Calculated properties

PBE+D3(BJ) run on NbMoS4 [Cm] finished: atomic volume = 18 Å³ per atom
revTPSS run on Fe4LaP12 [Im-3], neutral phosphorus monovacancy (V_P), 34-atom cell, from the pure elements (remark: doubtful: it includes the strain energy of another functional's geometry) finished: E_f = 3.4 eV
PBE+D3(BJ) run on BiSbSeTe2 [R3m], isolated sheet, 3 layers finished: cleavage energy Ecl = 0.5 J m⁻²
r²SCAN run on CuTi2(001) surface [I4/mmm], 10.6 Å film finished: average nearest-neighbor distance = 2.670 Å, slab thickness between the outermost nuclei = 8.624 Å, shortest interatomic distance = 2.667 Å
RPBE run on AgInNi(100) surface [I4mm], 7.9 Å film finished: work function Φ = 4.0 eV
HSE06@PBE run on O4SiSn(010) surface [Cmmm], 9.7 Å film finished: calculated band gap = 3.0 eV
HSE06@PBE run on CaMgS2 [R-3m] finished: calculated largest gap near EF = 3.894 eV, calculated E_gap (HOMO-LUMO) = 3.894 eV
r²SCAN run on Fe3Ni2 [R-3m], (10-11) surface, 9.9 Å film finished: magnetic moment = 2.0 Bohr magnetons per atom
WC run on Fe2NiPt3(001) surface [P2/m], 13.2 Å film (remark: doubtful: it includes the strain energy of another functional's geometry) finished: surface formation energy = 2.1 J m⁻²
PBEsol run on CoNiSi4, thin (100)-oriented layer, about 8 Å thick ({110} on the underlying cubic axes), with Ir for the outermost Co finished: average nearest-neighbor distance = 2.306 Å, thickness t measured between outermost atomic centres = 5.948 Å, first-neighbor distance from a substitutional site to the film's host atoms = 2.387 Å
PBE run on delafossite CoO2Pd, oxygen-site chlorine (Cl_O), 1 in 14 finished: substitution energy E_sub = 2.9 eV
PBEsol run on BaCP2 [R-3m], (10-10) surface, 6.0 Å film finished: average nearest-neighbor distance = 1.963 Å, slab thickness between the outermost nuclei = 5.038 Å, shortest interatomic distance = 1.651 Å